{"formula": "SiGe7", "sg": "Cm, no. 8", "case": "+2% biaxial strain in the (010) plane", "xc": "Tersoff (force field)", "energy relative to the unstrained cell [meV/atom]": 9.492, "mean in-plane stress, positive in tension [GPa]": 3.295}